Simulation summary

DFT (PBE) predicts that In3Sc3YN7 (I4mm, no. 107) (shear strain of +3.6% between the [110] and [001] directions) (remark: doubtful: the gap is so narrow that the bands may be inverted) has an effective mass of electrons of 0.24 m₀.
DFT (PBEsol) predicts that VPtTe4 (P2/m) has a net magnetic moment μ of 0.26 μB per atom.
CHGNet 0.3.0 (machine-learned potential) gives MnP-type NiSi (Pnma) (+2.4% uniaxial strain along [001], other dimensions held) (remark: doubtful: it relaxed to a cell whose proportions differ from the given one's by over 8%) an energy difference ΔE with respect to the unstrained lattice of 3.308 meV per atom and a uniaxial stress (tension positive) of 3.467 GPa.
DFT (PBEsol) gives NiPt2Co (Cmmm, no. 65) (+1.5% biaxial strain in (100), no Poisson relaxation) (remark: not the ground state) a N(E) within ~0.4 eV of EF of 1.589 states/eV per atom, a maximum local spin moment of 1.880 Bohr magnetons, an energy difference ΔE with respect to the unstrained lattice of 9.674 meV per atom and an average of the two in-plane principal stresses (tension taken as positive) of 7.837 GPa.
DFT (PBEsol) gives ordered Si2.5Ge0.5P4 (Pm, no. 6) a V/N of 20.7 Å³ per atom.
DFT (PBE) gives NiCo3Si8 (R-3m, no. 166) a V/N of 12.9 Å³ per atom.
SevenNet-l3i5 (machine-learned potential) gives Co5Fe3 (Amm2, no. 38) (biaxially strained by -1.2% in the (001) plane) a V/N of 11.0 Å³ per atom.
DFT (PBEsol) predicts that Tl2SbBi (P4/mmm, no. 123) (uniaxial strain ε = +2% along [001]) has a N(E) within ~0.2 eV of EF of 0.525 states/eV per atom, an average Fermi velocity of 6.478 10⁵ m/s, an energy difference ΔE with respect to the unstrained lattice of 1.421 meV per atom and a uniaxial stress (tension positive) of 0.506 GPa.